{"formula": "wurtzite AlN co-doped with Zn (16.7% of cation sites) and Zr (16.7% of cation sites)", "case": "(0001) film at -2% biaxial strain, one quasi-random Al32Zn8Zr8N48 cell, lowest unconstrained path found for polarization reversal in 48 formula units", "xc": "DFT-LDA", "remark": "not checked against measurements", "transition-state energy for polarization switching, relative to the initial polar state [meV per formula unit]": 71.7}
{"formula": "polar orthorhombic (Pca21) Hf₀.₅Zr₀.₅O₂ with Sr on 3.12% of the cation sites and compensating vacancies on 1.56% of the O sites", "case": "(001) film at +3% biaxial strain, one quasi-random Zr16Hf15SrO63 cell, uniform polarization reversal with oxygen crossing the cation planes, through Pbcm", "xc": "HSE06 on r2SCAN+rVV10 geometries", "remark": "not checked against measurements", "transition-state energy for polarization switching, relative to the initial polar state [meV per formula unit]": 196.6}
{"formula": "ZrO₂ in space group Pca2₁ (No. 29)", "case": "(101) film at 0% biaxial strain, uniform polarization reversal with oxygen crossing the cation planes, through Pbcm", "xc": "r2SCAN+rVV10", "remark": "not checked against measurements", "transition-state energy for polarization switching, relative to the initial polar state [meV per formula unit]": 135.2, "spontaneous polarization P_s (half the switched charge along c) [μC/cm²]": 66.4, "spontaneous polarization along the film normal [μC/cm²]": 47.8}
{"formula": "wurtzite AlN with Li on 12.5% of the cation sites and Hf on 25% of the cation sites", "case": "stress-free, one quasi-random Al30Hf12Li6N48 cell, uniform polarization reversal through the layered hexagonal structure", "xc": "DFT (PBEsol)", "remark": "not checked against measurements", "transition-state energy for polarization switching, relative to the initial polar state [meV per formula unit]": 21.8, "energy of the switched state referenced to the as-built state, dopants staying on the same sites [meV per formula unit]": 2.5, "spontaneous polarization P_s (half the switched charge along c) [μC/cm²]": 96.2}
{"formula": "polar orthorhombic (Pca21) HfO2 with Ti on 12.5% of the cation sites", "case": "(001) film at -2% biaxial strain, one quasi-random Hf28Ti4O64 cell, uniform polarization reversal with the polar and spacer layers swapping roles", "xc": "r2SCAN+rVV10", "remark": "not checked against measurements", "transition-state energy for polarization switching, relative to the initial polar state [meV per formula unit]": 93.1, "energy of the switched state referenced to the as-built state, dopants staying on the same sites [meV per formula unit]": 0.0, "spontaneous polarization P_s (half the switched charge along c) [μC/cm²]": 62.9}
{"formula": "wurtzite GaN co-doped with Mg (12.5% of cation sites) and Sn (12.5% of cation sites)", "case": "stress-free, one quasi-random Ga36Mg6Sn6N48 cell, uniform polarization reversal through the layered hexagonal structure", "xc": "DFT (PBEsol)", "remark": "not checked against measurements", "transition-state energy for polarization switching, relative to the initial polar state [meV per formula unit]": 350.9, "energy of the switched state referenced to the as-built state, dopants staying on the same sites [meV per formula unit]": -1.8, "spontaneous polarization P_s (half the switched charge along c) [μC/cm²]": 127.2}
{"formula": "wurtzite AlN co-doped with Be (8.33% of cation sites) and Ge (8.33% of cation sites)", "case": "stress-free, one quasi-random Al40Be4Ge4N48 cell, lowest unconstrained path found for polarization reversal in 48 formula units", "xc": "r2SCAN meta-GGA", "remark": "not checked against measurements", "transition-state energy for polarization switching, relative to the initial polar state [meV per formula unit]": 81.3}
{"formula": "oxygen-deficient ferroelectric o-phase HfO₂ (Pca2_1), uncompensated, O-site vacancy fraction 3.12%", "case": "(111) film at 0% biaxial strain, Hf32O62 cell, uniform polarization reversal with oxygen crossing the cation planes, through Pbcm", "xc": "DFT (PBEsol)", "remark": "not checked against measurements", "transition-state energy for polarization switching, relative to the initial polar state [meV per formula unit]": 153.1, "energy of the switched state referenced to the as-built state, dopants staying on the same sites [meV per formula unit]": 0.0, "spontaneous polarization P_s (half the switched charge along c) [μC/cm²]": 66.4}